DFT results

- BaCaAsF(101) in P4/nmm, no. 129, 8.4 Å slab: DFT-LDA (remark: doubtful: the cells may differ in a second way, such as a distortion that only some of them made, so their differences needn't come from the stated change) theoretical smallest direct gap 1.353 eV
- NaLi2Sb in Fm-3m, (110) surface, 16.7 Å film: HSE06 hybrid DFT E_surf 0.53 J m-2
- Y3SbO7 in Cmcm, Hf substituting for Y (8-fold site), 1 in 12: HSE06 hybrid DFT theoretical largest energy gap near the Fermi level 3.276 eV, theoretical energy gap between occupied and unoccupied states 0.804 eV, largest atomic spin magnetic moment 0.205 μB
- KNi₂Sb₂P₂(100) in Immm, no. 71, 6.3 Å slab: GGA-PBEsol E_surf 0.80 J m-2